GaB4P4Sb (#44) by MACE-MPA-0 (machine-learned potential) → E_form -0.11 eV atom⁻¹
GaAlPt2Ir2Ca4 (#5) by HSE06 (remark: doubtful: it includes the strain energy of another functional's geometry) → E_form -0.83 eV atom⁻¹
ZnCoNb2 (#123) by r2SCAN → E_form -0.01 eV atom⁻¹
C10H16N2O3S4 (#15) by PBEsol+D3 (remark: doubtful: it includes the strain energy of another functional's geometry) → E_form -0.23 eV atom⁻¹
A15 SnZr3 (#223) by r2SCAN-L → E_form -0.35 eV atom⁻¹
Zn3Hg2Se4Te (#160) by LDA (remark: doubtful: it includes the strain energy of another functional's geometry) → E_form -0.32 eV atom⁻¹
FeRh4La2Sb3 (#115) by AM05 (remark: doubtful: it includes the strain energy of another functional's geometry) → E_form -0.71 eV atom⁻¹
UAsSb (#129) by PBEsol → E_form -0.45 eV atom⁻¹
W2Nb4Si3Ge (#74) by PBEsol → E_form -0.49 eV atom⁻¹
calcium carbide (#139) by PET-MAD-S 1.6 (machine-learned potential) → E_form -0.19 eV atom⁻¹; vs measured: formation enthalpy -14.2 kcal/mol (298 K)
PtTlSbO6 (#149) by r2SCAN → E_form -1.09 eV atom⁻¹
C10HgMn2O10 (P-1) by LDA (remark: doubtful: it includes the strain energy of another functional's geometry) → E_form -0.77 eV atom⁻¹
Ga2Sc (#63) by MACE-MPA-0 (machine-learned potential) (remark: doubtful: it relaxed to a cell whose proportions differ from the given one's by over 8%) → E_form -0.47 eV atom⁻¹
BAl6P6Sb (#160) by PBEsol → E_form -0.31 eV atom⁻¹
Ag2CaLi2As2 (#166) by WC (remark: doubtful: it includes the strain energy of another functional's geometry) → E_form -0.64 eV atom⁻¹
DyMg3 (#225) by rMS-RPBEl (remark: not the ground state) → E_form -0.01 eV atom⁻¹
In5AgLa (#123) by PET-MAD-S 1.6 (machine-learned potential) → E_form -0.37 eV atom⁻¹
BaBiSe2F (P4/nmm) by LDA (remark: doubtful: it includes the strain energy of another functional's geometry) → E_form -1.82 eV atom⁻¹
Eu2O2Se (#164) by PBEsol → E_form -2.69 eV atom⁻¹
Cd2PdY3 (#164) by TM (remark: doubtful: it includes the strain energy of another functional's geometry) → E_form -0.46 eV atom⁻¹
RbAsF4 (C2) by SevenNet-l3i5 (machine-learned potential) → E_form -2.48 eV atom⁻¹
C16H4Br4N4 (#2) by PET-OMAD-S+D3(BJ) (machine-learned potential) (remark: doubtful: it relaxed to a cell whose proportions differ from the given one's by over 8%) → E_form 0.14 eV atom⁻¹
MoSn2S5Se (P3m1) by r2SCAN+rVV10 → E_form -0.54 eV atom⁻¹
AlFeRu2 (#225) by r2SCAN (remark: not the ground state) → E_form -0.38 eV atom⁻¹
GaWF6 (#216) by r2SCAN → E_form -2.37 eV atom⁻¹
Cu6CoNi (P-6m2) by PET-OMat-S (machine-learned potential) → E_form 0.05 eV atom⁻¹
AuCr4GeC2 (#187) by rMS-RPBEl → E_form 0.07 eV atom⁻¹
In5As2Sb3 (#71) by PBEsol → E_form -0.01 eV atom⁻¹
BiAg4Au5 (#156) by PBEsol → E_form 0.16 eV atom⁻¹
Rh7Ir (#225) by BLYP → E_form -0.01 eV atom⁻¹
CdZnNaKSbP (#156) by r2SCAN → E_form -0.45 eV atom⁻¹
In3AgZr4 (#123) by r2SCAN → E_form -0.34 eV atom⁻¹